First-principles data

r2SCAN+rVV10 run on orthorhombic Ca5In2Sb6 (calcium indium antimonide) in No. 55, (010) surface (remark: may be polar) finished: E_surf = 0.79 J/m^2
r2SCAN+rVV10 run on tetragonal intermetallic Li4CdIn3 in No. 115, (101) surface finished: E_surf = 0.81 J/m^2
r2SCAN run on tetragonal Sr2Cu2ZnO2S2 in No. 139, (103) surface finished: E_surf = 0.74 J/m^2
r2SCAN run on calcium metagermanate perovskite in No. 62, (210) surface finished: E_surf = 1.28 J/m^2
r2SCAN run on SrAu2Ga2 in P4/nmm, (112) surface finished: E_surf = 0.77 J/m^2
r2SCAN run on monoclinic Y5BS4 in No. 12, (31-2) surface finished: E_surf = 0.81 J/m^2
r2SCAN+rVV10 run on CaAg2O4 in I41/a, (101) surface (remark: may be polar) finished: E_surf = 1.67 J/m^2
r2SCAN run on Sr2InNbO6 in P21/c, (100) surface finished: E_surf = 1.27 J/m^2
r2SCAN run on monoclinic Ti2CuSi2 (titanium copper silicide) in No. 12, (311) surface finished: E_surf = 1.95 J/m^2
r2SCAN run on Ta2CuGa3 in P63/mmc, (10-10) surface finished: E_surf = 1.81 J/m^2
r2SCAN+rVV10 run on Ag2In2GeS6 in Cc, (010) surface finished: E_surf = 0.64 J/m^2
r2SCAN+rVV10 run on trigonal intermetallic HfTaFe4 in No. 164, (01-13) surface finished: E_surf = 3.04 J/m^2